Computed values

* GdScGe (I4/mmm, no. 139), (001) facet, 15.5 Å thin film: MACE-MPA-0 (machine-learned potential) surface energy per unit area 0.67 J/m^2
* BaLaFeBiO₆ (Cm, no. 8), neutral O-site vacancy (V_O) (site 2 of 4), 30-atom supercell: PBEsol density of states within about 0.4 eV of the Fermi energy 0.260 states/eV per atom, near-E_F spin polarization -37.71 %, net spin magnetic moment per cell 11.96 Bohr magnetons, largest on-site spin moment 3.480 Bohr magnetons
* Cs₂RbInI₄ (P2/m, no. 10): r²SCAN computed maximum gap around the Fermi energy 3.264 eV, computed ε(lowest unoccupied) − ε(highest occupied) 3.264 eV
* RhCu₂Al₃ (P-3m1, no. 164), (11-20) facet, 6.3 Å thin film: r²SCAN surface energy per unit area 1.45 J/m^2
* IrBiP (P2₁/c, no. 14): r²SCAN computed bandgap energy 0.20 eV
* Hf₄Fe (I4/m, no. 87): r²SCAN density of states within about 0.2 eV of the Fermi energy 0.952 states/eV per atom, near-E_F spin polarization 1.67 %, largest on-site spin moment 1.283 Bohr magnetons
* GeSiCSn (Pmm2, no. 25), (010) facet, 9.4 Å thin film: r2SCAN+D3(BJ) vacuum work function 4.60 eV
* LaPtRhGe₂, thin (100)-oriented layer, ca. 8 Å thick, in the ordered crystal's own setting, outermost Pt sites occupied by Ir: HSE06 vacuum work function 3.91 eV